DFT results

According to r2SCAN, a free-standing [110] nanowire (d = 0.83 nm) of niobium [Im-3m] (periodic cell of 14 atoms, current parallel to the wire, at 300 K) (remark: not checked against measurements; magnetic here, unlike the bulk, perhaps spuriously; functionals differ widely on its moments) has a ballistic conductance (Fermi level shifted by -0.2 eV) of 5.09 G₀, a ballistic conductance (Fermi level shifted by -0.1 eV) of 5.26 G₀, a ballistic conductance (Fermi level shifted by +0.1 eV) of 5.15 G₀ and a ballistic conductance (Fermi level shifted by +0.2 eV) of 5.25 G₀.
According to PBEsol + non-self-consistent spin-orbit coupling on rescaled r2SCAN geometries, a free-standing 0.87 nm diameter [100] nanowire of PtAl [P213] (20 atoms per repeat, as Al10Pt10, 300 K, current along the wire) (remark: not checked against measurements) has a ballistic conductance (Fermi level shifted by -0.2 eV) of 2.52 G₀, a ballistic conductance (Fermi level shifted by -0.1 eV) of 2.98 G₀, a ballistic conductance (Fermi level shifted by +0.1 eV) of 2.56 G₀ and a ballistic conductance (Fermi level shifted by +0.2 eV) of 2.23 G₀.
According to r2SCAN on rescaled PBEsol geometries, a free-standing [110] nanowire (d = 1.72 nm) of platinum [Fm-3m] (periodic cell of 43 atoms, current parallel to the wire, at 300 K) (remark: not checked against measurements; the k-mesh may miscount a channel) has a ballistic conductance of 40.0 G₀, a ballistic conductance per cross-sectional area of 1.31 ×10¹⁵ S/m², a ratio to the bulk's ballistic conductance per area of 0.645 and a ratio to the bulk's conductivity (at the same constant relaxation time) of 0.445.
According to r2SCAN, a free-standing [010] nanowire (d = 1.06 nm) of rhodium silicide [Pnma] (20 atoms per unit cell, composition Rh₁₀Si₁₀, T = 300 K, transport along the wire axis) (remark: not checked against measurements; partly reconstructed from the ideal cut; another spin state competes) has a ballistic conductance (Fermi level shifted by -0.2 eV) of 5.53 G₀, a ballistic conductance (Fermi level shifted by -0.1 eV) of 5.71 G₀, a ballistic conductance (Fermi level shifted by +0.1 eV) of 6.03 G₀ and a ballistic conductance (Fermi level shifted by +0.2 eV) of 5.67 G₀.
According to PBEsol + non-self-consistent spin-orbit coupling on rescaled r2SCAN geometries, a free-standing 0.59 nm diameter [100] nanowire of IrAl [Pm-3m] (6 atoms per repeat, as Al3Ir3, 300 K, current along the wire) (remark: not checked against measurements; functionals differ widely on its moments; its moments gain little, and may vanish with more k-points) has a ballistic conductance of 4.15 G₀, a ballistic conductance per cross-sectional area of 1.20 ×10¹⁵ S/m², a ratio to the bulk's ballistic conductance per area of 3.68 and a ratio to the bulk's conductivity (at the same constant relaxation time) of 2.08.
At the PBEsol on rescaled r2SCAN geometries level, a free-standing [001] nanowire (d = 1.28 nm) of molybdenum disilicide [I4/mmm] (75 atoms per unit cell, composition Mo₂₅Si₅₀, T = 300 K, transport along the wire axis) (remark: not checked against measurements; functionals differ widely on its moments; its moments gain little, and may vanish with more k-points; the k-mesh may miscount a channel) shows a ballistic conductance of 6.63 G₀, a ballistic conductance per cross-sectional area of 0.403 ×10¹⁵ S/m², a ratio to the bulk's ballistic conductance per area of 2.86 and a ratio to the bulk's conductivity (at the same constant relaxation time) of 1.76.
According to PBEsol on rescaled r2SCAN geometries, a free-standing [100] nanowire (d = 1.3 nm) of scandium trialuminide [Pm-3m] (32 atoms per unit cell, composition Al₂₄Sc₈, T = 300 K, transport along the wire axis) (remark: not checked against measurements) has a ballistic conductance (Fermi level shifted by -0.2 eV) of 8.26 G₀, a ballistic conductance (Fermi level shifted by -0.1 eV) of 7.95 G₀, a ballistic conductance (Fermi level shifted by +0.1 eV) of 6.93 G₀ and a ballistic conductance (Fermi level shifted by +0.2 eV) of 7.10 G₀.
At the PBEsol on rescaled r2SCAN geometries level, a free-standing [0001] nanowire (d = 0.48 nm) of vanadium disilicide [P6₂22] (9 atoms per unit cell, composition V₃Si₆, T = 300 K, transport along the wire axis) (remark: not checked against measurements; partly reconstructed from the ideal cut; functionals differ widely on its moments) shows a ballistic conductance (Fermi level shifted by -0.2 eV) of 1.00 G₀, a ballistic conductance (Fermi level shifted by -0.1 eV) of 1.00 G₀, a ballistic conductance (Fermi level shifted by +0.1 eV) of 1.42 G₀ and a ballistic conductance (Fermi level shifted by +0.2 eV) of 1.91 G₀.
At the RPBE on rescaled r2SCAN geometries level, a free-standing [10-10] nanowire (d = 1.65 nm) of osmium [P6₃/mmc] (periodic cell of 72 atoms, current parallel to the wire, at 300 K) (remark: not checked against measurements; the k-mesh may miscount a channel) shows a ballistic conductance (Fermi level shifted by -0.2 eV) of 12.8 G₀, a ballistic conductance (Fermi level shifted by -0.1 eV) of 13.8 G₀, a ballistic conductance (Fermi level shifted by +0.1 eV) of 12.1 G₀ and a ballistic conductance (Fermi level shifted by +0.2 eV) of 13.1 G₀.
According to RPBE on rescaled r2SCAN geometries, a free-standing [100] nanowire (d = 0.55 nm) of titanium disilicide [Cmcm] (6 atoms per unit cell, composition Ti₂Si₄, T = 300 K, transport along the wire axis) (remark: not checked against measurements; very sensitive to the Fermi level) has a ballistic conductance of 1.87 G₀, a ballistic conductance per cross-sectional area of 0.588 ×10¹⁵ S/m², a ratio to the bulk's ballistic conductance per area of 1.65, a ratio to the bulk's conductivity (at the same constant relaxation time) of 1.44 and a share of the ballistic conductance in the majority spin channel of 36 %.
According to RPBE on rescaled r2SCAN geometries, a free-standing [2-1-10] nanowire (d = 0.44 nm) of ruthenium [P6₃/mmc] (periodic cell of 3 atoms, current parallel to the wire, at 300 K) (remark: not checked against measurements) has a ballistic conductance of 3.41 G₀, a ballistic conductance per cross-sectional area of 1.73 ×10¹⁵ S/m², a ratio to the bulk's ballistic conductance per area of 1.20, a ratio to the bulk's conductivity (at the same constant relaxation time) of 0.806 and a share of the ballistic conductance in the majority spin channel of 44 %.
According to RPBE on rescaled r2SCAN geometries, a free-standing 0.6 nm diameter [110] nanowire of TaAs [I41md] (8 atoms per repeat, as Ta4As4, 300 K, current along the wire) (remark: not checked against measurements; partly reconstructed from the ideal cut) has a ballistic conductance of 3.00 G₀, a ballistic conductance per cross-sectional area of 0.798 ×10¹⁵ S/m², a ratio to the bulk's ballistic conductance per area of 18.3 and a ratio to the bulk's conductivity (at the same constant relaxation time) of 31.7.
At the PBEsol + non-self-consistent spin-orbit coupling on rescaled r2SCAN geometries level, a free-standing [100] nanowire (d = 0.46 nm) of tungsten disilicide [I4/mmm] (4 atoms per unit cell, composition W₂Si₂, T = 300 K, transport along the wire axis) (remark: not checked against measurements; the relaxation wasn't fully converged; functionals differ widely on its moments; run without spin, though it may be magnetic) shows a ballistic conductance of 3.98 G₀, a ballistic conductance per cross-sectional area of 1.85 ×10¹⁵ S/m², a ratio to the bulk's ballistic conductance per area of 14.1 and a ratio to the bulk's conductivity (at the same constant relaxation time) of 14.0.
At the r2SCAN level, a free-standing [100] nanowire (d = 1.07 nm) of gold [Fm-3m] (periodic cell of 21 atoms, current parallel to the wire, at 300 K) (remark: not checked against measurements) shows a ballistic conductance (Fermi level shifted by -0.2 eV) of 9.99 G₀, a ballistic conductance (Fermi level shifted by -0.1 eV) of 10.1 G₀, a ballistic conductance (Fermi level shifted by +0.1 eV) of 11.7 G₀ and a ballistic conductance (Fermi level shifted by +0.2 eV) of 11.7 G₀.
According to PBEsol + non-self-consistent spin-orbit coupling on rescaled r2SCAN geometries, a free-standing [110] nanowire (d = 0.43 nm) of tungsten [Im-3m] (periodic cell of 4 atoms, current parallel to the wire, at 300 K) (remark: not checked against measurements) has a ballistic conductance of 3.00 G₀, a ballistic conductance per cross-sectional area of 1.65 ×10¹⁵ S/m², a ratio to the bulk's ballistic conductance per area of 2.01 and a ratio to the bulk's conductivity (at the same constant relaxation time) of 1.19.
According to PBEsol + non-self-consistent spin-orbit coupling on rescaled r2SCAN geometries, a free-standing [100] nanowire (d = 0.81 nm) of niobium arsenide [I4₁md] (10 atoms per unit cell, composition Nb₅As₅, T = 300 K, transport along the wire axis) (remark: not checked against measurements; very sensitive to the Fermi level) has a ballistic conductance of 2.22 G₀, a ballistic conductance per cross-sectional area of 0.343 ×10¹⁵ S/m², a ratio to the bulk's ballistic conductance per area of 7.38 and a ratio to the bulk's conductivity (at the same constant relaxation time) of 8.60.
At the PBEsol on rescaled r2SCAN geometries level, a free-standing [111] nanowire (d = 0.62 nm) of zirconium nitride [Fm-3m] (20 atoms per unit cell, composition Zr₁₀N₁₀, T = 300 K, transport along the wire axis) (remark: not checked against measurements) shows a ballistic conductance (Fermi level shifted by -0.2 eV) of 0.575 G₀, a ballistic conductance (Fermi level shifted by -0.1 eV) of 0.967 G₀, a ballistic conductance (Fermi level shifted by +0.1 eV) of 1.35 G₀ and a ballistic conductance (Fermi level shifted by +0.2 eV) of 1.44 G₀.
According to PBEsol + non-self-consistent spin-orbit coupling on rescaled r2SCAN geometries, a free-standing [111] nanowire (d = 0.81 nm) of rhodium aluminide [Pm-3m] (20 atoms per unit cell, composition Al₁₀Rh₁₀, T = 300 K, transport along the wire axis) (remark: not checked against measurements) has a ballistic conductance (Fermi level shifted by -0.2 eV) of 3.04 G₀, a ballistic conductance (Fermi level shifted by -0.1 eV) of 3.73 G₀, a ballistic conductance (Fermi level shifted by +0.1 eV) of 3.31 G₀ and a ballistic conductance (Fermi level shifted by +0.2 eV) of 4.28 G₀.
At the r2SCAN level, a free-standing [0001] nanowire (d = 0.62 nm) of tantalum nitride [P-6m2] (8 atoms per unit cell, composition Ta₄N₄, T = 300 K, transport along the wire axis) (remark: not checked against measurements; partly reconstructed from the ideal cut; magnetic here, unlike the bulk, perhaps spuriously) shows a ballistic conductance of 2.00 G₀, a ballistic conductance per cross-sectional area of 0.519 ×10¹⁵ S/m², a ratio to the bulk's ballistic conductance per area of 22.0, a ratio to the bulk's conductivity (at the same constant relaxation time) of 38.4 and a share of the ballistic conductance in the better-conducting spin channel of 50 %.
At the RPBE on rescaled r2SCAN geometries level, a free-standing [001] nanowire (d = 0.83 nm) of copper dialuminide [I4/mcm] (18 atoms per unit cell, composition Al₁₂Cu₆, T = 300 K, transport along the wire axis) (remark: not checked against measurements) shows a ballistic conductance of 3.26 G₀, a ballistic conductance per cross-sectional area of 0.451 ×10¹⁵ S/m², a ratio to the bulk's ballistic conductance per area of 0.399 and a ratio to the bulk's conductivity (at the same constant relaxation time) of 0.217.
At the PBEsol + non-self-consistent spin-orbit coupling on rescaled r2SCAN geometries level, a free-standing [100] nanowire (d = 1.31 nm) of silver [Fm-3m] (periodic cell of 32 atoms, current parallel to the wire, at 300 K) (remark: not checked against measurements) shows a ballistic conductance of 13.7 G₀, a ballistic conductance per cross-sectional area of 0.808 ×10¹⁵ S/m², a ratio to the bulk's ballistic conductance per area of 0.929 and a ratio to the bulk's conductivity (at the same constant relaxation time) of 0.648.
According to RPBE on rescaled r2SCAN geometries, a free-standing [110] nanowire (d = 1.98 nm) of aluminum [Fm-3m] (periodic cell of 55 atoms, current parallel to the wire, at 300 K) (remark: not checked against measurements) has a ballistic conductance (Fermi level shifted by -0.2 eV) of 34.5 G₀, a ballistic conductance (Fermi level shifted by -0.1 eV) of 38.5 G₀, a ballistic conductance (Fermi level shifted by +0.1 eV) of 36.2 G₀ and a ballistic conductance (Fermi level shifted by +0.2 eV) of 42.1 G₀.
According to RPBE on rescaled r2SCAN geometries, a free-standing [100] nanowire (d = 0.46 nm) of titanium trialuminide [I4/mmm] (D022 structure, 4 atoms per repeat, as Al3Ti, 300 K, current along the wire) (remark: not checked against measurements; functionals differ widely on its moments) has a ballistic conductance of 1.66 G₀, a ballistic conductance per cross-sectional area of 0.766 ×10¹⁵ S/m², a ratio to the bulk's ballistic conductance per area of 1.43, a ratio to the bulk's conductivity (at the same constant relaxation time) of 0.884 and a share of the ballistic conductance in the majority spin channel of 34 %.
According to r2SCAN, a free-standing 0.85 nm diameter [111] nanowire of NiAl [Pm-3m] (24 atoms per repeat, as Al12Ni12, 300 K, current along the wire) (remark: not checked against measurements) has a ballistic conductance of 7.49 G₀, a ballistic conductance per cross-sectional area of 1.02 ×10¹⁵ S/m², a ratio to the bulk's ballistic conductance per area of 0.946 and a ratio to the bulk's conductivity (at the same constant relaxation time) of 0.709.
At the PBEsol on rescaled r2SCAN geometries level, a free-standing [100] nanowire (d = 0.42 nm) of cobalt disilicide [Fm-3m] (6 atoms per unit cell, composition Co₂Si₄, T = 300 K, transport along the wire axis) (remark: not checked against measurements) shows a ballistic conductance of 1.99 G₀, a ballistic conductance per cross-sectional area of 1.09 ×10¹⁵ S/m², a ratio to the bulk's ballistic conductance per area of 1.36, a ratio to the bulk's conductivity (at the same constant relaxation time) of 0.979 and a share of the ballistic conductance in the majority spin channel of 75 %.
According to PBEsol + non-self-consistent spin-orbit coupling on rescaled r2SCAN geometries, a free-standing [100] nanowire (d = 0.6 nm) of tantalum phosphide [I4₁md] (6 atoms per unit cell, composition Ta₃P₃, T = 300 K, transport along the wire axis) (remark: not checked against measurements) has a ballistic conductance of 3.58 G₀, a ballistic conductance per cross-sectional area of 0.987 ×10¹⁵ S/m², a ratio to the bulk's ballistic conductance per area of 27.6 and a ratio to the bulk's conductivity (at the same constant relaxation time) of 33.8.
According to PBEsol + non-self-consistent spin-orbit coupling on rescaled r2SCAN geometries, a free-standing [0001] nanowire (d = 1.33 nm) of tungsten carbide [P-6m2] (38 atoms per unit cell, composition W₁₉C₁₉, T = 300 K, transport along the wire axis) (remark: not checked against measurements; partly reconstructed from the ideal cut; functionals differ widely on its moments; the k-mesh may miscount a channel) has a ballistic conductance of 9.91 G₀, a ballistic conductance per cross-sectional area of 0.554 ×10¹⁵ S/m², a ratio to the bulk's ballistic conductance per area of 2.32 and a ratio to the bulk's conductivity (at the same constant relaxation time) of 1.49.
According to PBEsol on rescaled r2SCAN geometries, a free-standing [110] nanowire (d = 0.49 nm) of ruthenium aluminide [Pm-3m] (6 atoms per unit cell, composition Al₃Ru₃, T = 300 K, transport along the wire axis) (remark: not checked against measurements; partly reconstructed from the ideal cut; functionals differ widely on its moments; its moments gain little, and may vanish with more k-points) has a ballistic conductance (Fermi level shifted by -0.2 eV) of 2.14 G₀, a ballistic conductance (Fermi level shifted by -0.1 eV) of 1.23 G₀, a ballistic conductance (Fermi level shifted by +0.1 eV) of 0.694 G₀ and a ballistic conductance (Fermi level shifted by +0.2 eV) of 1.37 G₀.
At the PBEsol + non-self-consistent spin-orbit coupling on rescaled r2SCAN geometries level, a free-standing [110] nanowire (d = 0.63 nm) of iridium [Fm-3m] (periodic cell of 6 atoms, current parallel to the wire, at 300 K) (remark: not checked against measurements; the relaxation wasn't fully converged; functionals differ widely on its moments) shows a ballistic conductance (Fermi level shifted by -0.2 eV) of 7.14 G₀, a ballistic conductance (Fermi level shifted by -0.1 eV) of 5.66 G₀, a ballistic conductance (Fermi level shifted by +0.1 eV) of 6.16 G₀ and a ballistic conductance (Fermi level shifted by +0.2 eV) of 6.59 G₀.
According to PBEsol on rescaled r2SCAN geometries, a free-standing [100] nanowire (d = 1.05 nm) of nickel disilicide [Fm-3m] (36 atoms per unit cell, composition Ni₁₂Si₂₄, T = 300 K, transport along the wire axis) (remark: not checked against measurements) has a ballistic conductance (Fermi level shifted by -0.2 eV) of 7.68 G₀, a ballistic conductance (Fermi level shifted by -0.1 eV) of 5.60 G₀, a ballistic conductance (Fermi level shifted by +0.1 eV) of 6.58 G₀ and a ballistic conductance (Fermi level shifted by +0.2 eV) of 7.47 G₀.
According to PBEsol on rescaled r2SCAN geometries, a free-standing 0.63 nm diameter [111] nanowire of TiN [Fm-3m] (24 atoms per repeat, as Ti12N12, 300 K, current along the wire) (remark: not checked against measurements) has a ballistic conductance of 2.64 G₀, a ballistic conductance per cross-sectional area of 0.667 ×10¹⁵ S/m², a ratio to the bulk's ballistic conductance per area of 0.501, a ratio to the bulk's conductivity (at the same constant relaxation time) of 0.193 and a share of the ballistic conductance in the majority spin channel of 62 %.
According to r2SCAN, a free-standing 0.44 nm diameter [110] nanowire of Rh [Fm-3m] (3 atoms per repeat, 300 K, current along the wire) (remark: not checked against measurements; the relaxation wasn't fully converged; magnetic here, unlike the bulk, perhaps spuriously) has a ballistic conductance of 3.69 G₀, a ballistic conductance per cross-sectional area of 1.86 ×10¹⁵ S/m², a ratio to the bulk's ballistic conductance per area of 0.806, a ratio to the bulk's conductivity (at the same constant relaxation time) of 0.770 and a share of the ballistic conductance in the majority spin channel of 57 %.